First-principles data

O₁₂TeW₃ (P1) was studied in r²SCAN+U, where its shear modulus μ equals 78 GPa and its tensile modulus equals 168 GPa.

Within r²SCAN, B₄W (P6₃/mmc) is found to have a shear modulus μ of 229 GPa and a tensile modulus of 550 GPa.

Al₂GaP₃ (P3m1) was studied in r²SCAN+rVV10, where its shear modulus μ equals 53 GPa and its tensile modulus equals 133 GPa.

normal spinel Ga₂MnO₄ was studied in r²SCAN+U, where its shear modulus μ equals 70 GPa and its tensile modulus equals 185 GPa.

Within PBEsol, AlNi₂Ta (Fm-3m) is found to have a shear modulus μ of 62 GPa and a tensile modulus of 170 GPa.

Ca₂STe (R3m) was studied in r²SCAN+rVV10, where its shear modulus μ equals 3 GPa and its tensile modulus equals 10 GPa.

Within r²SCAN, Hf₄N₄W (I4/m) is found to have a shear modulus μ of 162 GPa and a tensile modulus of 404 GPa.

MgS₇Y₄ (Cm) was studied in r²SCAN+rVV10, where its shear modulus μ equals 40 GPa and its tensile modulus equals 103 GPa.

In₂TiZr₉ (Pmmm) was studied in PBEsol, where its shear modulus μ equals 35 GPa and its tensile modulus equals 95 GPa.

Within r²SCAN, AlMn₆Si (P4/mmm) is found to have a shear modulus μ of 87 GPa and a tensile modulus of 213 GPa.

Within r²SCAN, Ba₂Ge₃Zn₆ (P-62m) is found to have a shear modulus μ of 33 GPa and a tensile modulus of 83 GPa.

Within r²SCAN, Ba₄Fe₂I₅S₄ (I4/m) is found to have a shear modulus μ of 15 GPa and a tensile modulus of 38 GPa.

Sb₅Sm₃Ti (P6₃/mcm) was studied in PBEsol, where its shear modulus μ equals 40 GPa and its tensile modulus equals 102 GPa.

CdCeIn (P-3m1) was studied in r²SCAN, where its shear modulus μ equals 36 GPa and its tensile modulus equals 89 GPa.

Within r²SCAN+D4, Bi₈Te₃ (R-3m) is found to have a shear modulus μ of 18 GPa and a tensile modulus of 45 GPa.

Within r²SCAN+rVV10, CdMgTe₄Zn₂ (I-4) is found to have a shear modulus μ of 18 GPa and a tensile modulus of 48 GPa.

Within r²SCAN, Al₅Mn₂₄ (I-43m) is found to have a shear modulus μ of 61 GPa and a tensile modulus of 144 GPa.

AsPd₄Sb (Cmc2₁) was studied in r²SCAN+rVV10, where its shear modulus μ equals 37 GPa and its tensile modulus equals 103 GPa.

arsenopyrite-type RuSbTe was studied in r²SCAN, where its shear modulus μ equals 81 GPa and its tensile modulus equals 197 GPa.

Within r²SCAN+U, O3-FeNaO₂ is found to have a shear modulus μ of 81 GPa and a tensile modulus of 200 GPa.

mullite-type Mn₂O₅Y was studied in r²SCAN+U, where its shear modulus μ equals 90 GPa and its tensile modulus equals 231 GPa.

Within r²SCAN, Sr3PrMn2O8 (Amm2) is found to have a shear modulus μ of 80 GPa and a tensile modulus of 204 GPa.

Within r²SCAN, BaO₃Si (C2/c) is found to have a shear modulus μ of 34 GPa and a tensile modulus of 87 GPa.

Within r²SCAN, Sc2Al3 (Fdd2) is found to have a shear modulus μ of 49 GPa and a tensile modulus of 122 GPa.

La₄O₄SSe₂ (Amm2) was studied in r²SCAN, where its shear modulus μ equals 36 GPa and its tensile modulus equals 95 GPa.

Hf₃N (P6₃22) was studied in r²SCAN+rVV10, where its shear modulus μ equals 87 GPa and its tensile modulus equals 222 GPa.

BaSb3 (C2/m) was studied in r²SCAN, where its shear modulus μ equals 19 GPa and its tensile modulus equals 46 GPa.

Within r²SCAN, Al₃Ti₂Zn₃ (Pmmm) is found to have a shear modulus μ of 86 GPa and a tensile modulus of 208 GPa.

Ca2AlCrO5 (Ima2) was studied in r²SCAN, where its shear modulus μ equals 83 GPa and its tensile modulus equals 210 GPa.

Ce₃Pt₃Sb₄ (I-43d) was studied in r²SCAN, where its shear modulus μ equals 48 GPa and its tensile modulus equals 126 GPa.

Sc3SeS2 (P63/mmc) was studied in r²SCAN, where its shear modulus μ equals 55 GPa and its tensile modulus equals 141 GPa.

SeZr₂ (Pnnm) was studied in r²SCAN, where its shear modulus μ equals 60 GPa and its tensile modulus equals 155 GPa.